- Mg3 S1 Se2 (Cc, no. 9): DFT (r2SCAN) shear modulus 19 GPa, Young's modulus 50 GPa